Calculated properties

GaP with one Cd atom knocked off its site was studied in PBEsol Born-Oppenheimer dynamics with relativistic knock-on kinematics, where its threshold electron energy for displacement equals 284 keV.